When rutile GeO₂ (P4₂/mnm, tetragonal) is calculated with TASK, the TASK-calculated energy separation between the lowest direct gap and the fundamental gap is 0.00 eV.

When MgZnTi₂O₆ (R3, rhombohedral) is calculated with TASK, the TASK-calculated energy separation between the lowest direct gap and the fundamental gap is 0.06 eV.

When Ca₂ZrTiO₆ (P2₁/m, monoclinic) is calculated with TASK, the TASK-calculated energy separation between the lowest direct gap and the fundamental gap is 0.02 eV.